{"formula": "Ni10Ir5OsTe32", "sg": "C2/m", "xc": "r²SCAN", "decomposition energy ΔE_d (compound minus competing phases) [meV atom⁻¹]": 19, "cohesive energy [eV per atom]": 3.63, "Fermi-level density of states [per eV per atom]": 0.39}
{"formula": "Y2Ni2I", "sg": "P6_3/mmc", "xc": "r²SCAN", "remark": "the magnetic order is undecided", "largest atom-resolved magnetic moment [Bohr magnetons]": 0.10, "volume magnetization μ_0M [T]": 0.01, "unsigned degree of spin polarisation at E_F [%]": 24, "ferromagnetic stabilization energy relative to the lowest competing magnetic order [meV per magnetic atom]": 1}